Computed values

trigonal ZrMo2O8 (P-3m1)
functional: DD-RSH-CAM
calculated widest gap near the Fermi level: 6.206 eV
calculated gap between filled and empty levels: 6.206 eV

tetragonal Pt5AlSi (P4/mmm)
functional: TM
density of states within about 0.4 eV of the Fermi level: 0.443 states/eV per atom

rhombohedral CoPt2Cu (11-20) (R3m), 8.0 Å film
functional: HSE06
remark: doubtful: it includes the strain energy of another functional's geometry
surface energy: 1.74 J/m2

tetragonal MgSc5Ni4 (P4/mmm)
functional: HISS
density of states within about 0.2 eV of the Fermi level: 0.485 states/eV per atom

hexagonal Ba3Sr2CaO6 (P-62m)
functional: PBEsol
hole mass (harmonic mean over directions): 0.865 m_e
energy of mixing from BaSrO2 and BaCaO2 in the P-6m2 structure: 3.092 meV/atom

tetragonal YLuCu4O8 (I-4)
functional: AM05
remark: doubtful: the run may have ended in a false, metastable or unconverged electronic or spin state
density of states within about 0.4 eV of the Fermi level: 0.482 states/eV per atom
largest spin moment on one atom: 0.000 μB

orthorhombic ordered Cd0.25Hg0.25Zn0.5Se (Pmm2), Li dopant on a Hg site, 1 in 4
functional: optPBE-vdW
calculated widest gap near the Fermi level: 0.639 eV
calculated gap between filled and empty levels: 0.000 eV

FeRh2S4 (I41/amd), neutral Rh vacancy, 28-atom cell
functional: r2SCAN
density of states within about 0.4 eV of the Fermi level: 0.604 states/eV per atom

Hf4Ir3RhAs4 (P-43m)
functional: PBEsol
formation energy: -0.92 eV/atom

tetragonal V4Co5 (100) (I4/mmm), 7.6 Å film
functional: GAM
work function: 3.94 eV

trigonal Mg4Pd2Ag3 (P-3m1), Zn dopant on a Mg site (next to 7 Ag, 4 Mg and 3 Pd), 1 in 16
functional: r2SCAN
density of states within about 0.4 eV of the Fermi level: 0.330 states/eV per atom

monoclinic ordered PtSe1.5Te0.5 (C2/m), nanosheet, 2 layers
functional: mTASK
ionization energy: 4.66 eV

Sb5Se5S2 (C2/m), (100) surface, 6.6 Å film
functional: HSE06
calculated band gap: 0.00 eV

trigonal Pb3Zr2TiO9 (P3m1), neutral vacancy on the Pb sublattice (site 1 of 3), 30-atom cell, from the pure elements
functional: r2SCAN
formation energy: 5.43 eV

hexagonal NaO (11-20) (P6_3/mmc), 5.5 Å film
functional: HSE06
mean distance to the nearest neighbour: 1.874 Å
distance between the film's outermost nuclei: 3.841 Å
shortest distance between two atoms: 1.502 Å

orthorhombic MnCo2Ni5 (Fmm2)
functional: r2SCAN
lattice constant a: 4.946 Å
lattice constant b: 8.159 Å
lattice constant c: 8.692 Å
density: 8.830 g/cm³
mean distance to the nearest neighbour: 2.454 Å
mean distance from Ni to its 12 nearest neighbours: 2.492 Å

triclinic Rh2Pd13 (001) (P-1), 7.6 Å film
functional: PBEsol
surface energy: 2.37 J/m2

trigonal TiMoSiC3 (P3m1), neutral C-on-Si antisite defect (site 1 of 2), 48-atom cell, from the pure elements
functional: HSE06
remark: doubtful: it includes the strain energy of another functional's geometry
formation energy: 5.40 eV

orthorhombic ordered Hf0.5Zr0.5Ge (Pmc2_1), Ga dopant on a Ge site (next to 2 Ge, 4 Hf and 3 Zr), 1 in 16
functional: r2SCAN
substitution energy: -0.03 eV

monoclinic LiMgCl2Br (P2_1/m)
functional: AM05
mean electron effective mass: 0.37 m_e

tetragonal PdCuAl2 (P4/mmm), neutral Cu-on-Pd antisite defect, 32-atom cell
functional: r2SCAN+rVV10
density of states within about 0.4 eV of the Fermi level: 0.197 states/eV per atom

triclinic GaAl4BP6 (P1), Pb dopant on an Al site (site 2 of 4), 1 in 8
functional: HSE06
calculated widest gap near the Fermi level: 0.802 eV
calculated gap between filled and empty levels: 0.000 eV

Ag5SnSe6 (C2/m)
functional: PBEsol
density of states within about 0.4 eV of the Fermi level: 0.423 states/eV per atom

monoclinic La3Co2Ni4 (C2/m)
functional: HSE06
density of states within about 0.4 eV of the Fermi level: 0.488 states/eV per atom